Compound & Space group & Case & Theory & Result \\
\hline
cubic AlTi$_3$C & Pm-3m & Br incorporated on the C sublattice (BrC), dopant: Br, 14.3% & DFT-HSE06 & density of states within about 0.4 eV of the Fermi level 0.537 states/eV per atom \\
trigonal Bi$_2$Ag$_5$O$_6$ & P-31m & - & vdW-DF2 & density of states within about 0.4 eV of the Fermi level 0.285 states/eV per atom \\
orthorhombic Co$_3$Ir$_5$ & Cmmm & - & r2SCAN+rVV10 & density of states within about 0.4 eV of the Fermi level 1.093 states/eV per atom; spin polarisation near the Fermi level -14.67 %; largest spin moment on one atom 1.966 μB \\
hexagonal W$_2$N & P6$_3$/mmc & - & TM & density of states within about 0.4 eV of the Fermi level 0.529 states/eV per atom \\